Computed values

crystal & space group & method & ħω_p (intraband, unscreened) [eV] & minimum unscreened plasma energy over polarizations [eV] & energy of the lowest-lying plasmon [eV] & percentage of solar radiation absorbed by an opaque slab [%] & visible light transmission (VLT) through a 10 nm film [%] & spectral extent of optical hyperbolicity [eV] \\
\hline
Nb4BBi2 & I4/m, #87 & r2SCAN meta-GGA & 2.74 & 2.53 & 19.24 & 45 & 19 & 0.00 \\